Computed values

Task: estimate the LDA result for Pb3Se2Br2 (space group P-1).
Answer: conduction-band effective mass 0.25 m_0

Task: estimate the PBEsol result for the (001) surface of rock-salt YSe (space group Fm-3m) (5.7 Å film).
Answer: work function Φ 3.0 eV

Q: What does r²SCAN give for the Va_Co⁰ defect in PtCo2V (space group P4/mmm) (supercell size: 32 atoms, reference: pure elements) (remark: doubtful)?
A: The formation enthalpy is 1.7 eV.

Task: estimate the LDA result for In7Mg2 (space group P-31m) (remark: doubtful: the k-mesh, or the interpolation on it, may be too coarse).
Answer: DOS within ~0.2 eV of E_F 0.295 states/eV per atom

Task: estimate the r²SCAN result for the I_S defect in stannite copper cadmium tin sulphide (space group I-42m) (sublattice concentration 1/16).
Answer: a-axis length 5.634 Å, c 11.07 Å and mean dopant-site bond length (CN = 4) 2.854 Å

Q: What does r2SCAN+SOC give for the (10-10) surface of Au5Ag (space group P-62m) (17.2 Å film) (remark: doubtful: it includes the strain energy of another functional's geometry)?
A: The surface energy σ is 1.1 J/m2.

Task: estimate the r2SCAN+D3(BJ)-ATM+SOC result for a (101) slab of SnSr4P (space group P4/mmm) (8.7 Å slab) (remark: doubtful: it includes the strain energy of another functional's geometry).
Answer: surface energy σ 0.5 J/m2

Task: estimate the r²SCAN result for AuCaSrAsO6 (space group Cm).
Answer: enthalpy of mixing ΔH_mix from the C2/m end members Sr2AuAsO6 and Ca2AuAsO6 9.312 meV atom⁻¹

Task: estimate the PET-OMat-S (machine-learned potential) result for the v_Ge⁰ defect (site 3 of 4) in Ge2Si3C2 (space group Cm) (supercell size: 42 atoms, reference: pure elements).
Answer: formation enthalpy 4.1 eV

Task: estimate the PET-OMAD-S (machine-learned potential) result for the v_Ge⁰ defect (3-fold site) in Ge2Si5C5 (space group P3m1) (supercell size: 48 atoms, reference: pure elements).
Answer: formation enthalpy 5.8 eV

Q: What does HSE06 give for the Ge_B defect in Ca3BSbO3 (space group P63/mmc) (sublattice concentration 1/6)?
A: The substitution energy E_sub is 4.4 eV.

Q: What does PBEsol give for AlFe3Si2 (space group P4/mmm)?
A: The DOS within ~0.2 eV of E_F is 0.626 states/eV per atom, the Hill-averaged shear modulus G_H is 144.9 GPa, the modulus of elasticity (Hill average) is 361.4 GPa, the c11 is 422.0 GPa, the c12 is 153.9 GPa and the c13 is 147.6 GPa.

Q: What does optB86b-vdW give for Sc2RuCo (space group P4/mmm)?
A: The computed E_g is 0.0 eV.

Q: What does PET-OMat-S (machine-learned potential) give for ZnHgCdSe3 (space group Cm) (remark: without LO-TO splitting)?
A: The highest phonon wavenumber at q = 0 (without LO–TO splitting) is 196 cm⁻¹.

Q: What does PBEsol give for a (001) slab of scandium chromite (ScCrO3) (space group Pnma) (7.5 Å slab) (remark: not the ground state)?
A: The total magnetic moment per atom is 0.6 μB per atom.

Q: What does HSE06 give for the Ti_In defect in ordered In0.5Ga0.5P0.25As0.75 (space group Amm2) (sublattice concentration 1/8)?
A: The substitution energy E_sub is -0.2 eV.

Q: What does PBEsol give for a (101)-oriented film of Al3PtRu2 (roughly 11 Å in thickness, a {310} face of the cubic parent, outermost aluminum substituted with silicon)?
A: The DOS within ~0.2 eV of E_F is 0.530 states/eV per atom.

Task: estimate the HSE06 result for the Rb_Ba defect in In4ZnBa (space group P21/m) (sublattice concentration 1/4).
Answer: substitution energy E_sub 1.6 eV

Task: estimate the r²SCAN result for CuKS (space group Pnma) (remark: doubtful).
Answer: hole eff. mass (directional harmonic avg.) 0.979 m_0

Q: What does MACE-MPA-0 (machine-learned potential) give for the v_Co⁰ defect (site 2 of 2) in PtCo2W (space group I-4m2) (supercell size: 36 atoms, reference: pure elements)?
A: The formation enthalpy is 2.0 eV.

Q: What does PET-OMat-S (machine-learned potential) give for ordered BeSn0.5Si0.5As2 (space group I-4)?
A: The c44 is 57.23 GPa and the Poisson's ratio (Voigt–Reuss–Hill average) is 0.218.

Q: What does LDA give for the Re_Si defect (site 2 of 2) in coesite (silicon(IV) oxide) (sublattice concentration 1/8)?
A: The computed largest E_g near the Fermi energy is 3.027 eV and the computed HOMO-LUMO energy gap ΔE_HL is 0.587 eV.
Measurements on undoped SiO2 (amorphous, fused silica) find a band gap of 9.0 eV (298 K).

Q: What does HSE06 give for CuAgPt2Sc4 (space group R-3m)?
A: The DOS within ~0.4 eV of E_F is 0.504 states/eV per atom.

Task: estimate the PBEsol result for a neutral In vacancy (next to 2 As and 2 N) in In2Al2NAs3 (space group Amm2) (32-atom cell).
Answer: DOS within ~0.4 eV of E_F 0.335 states/eV per atom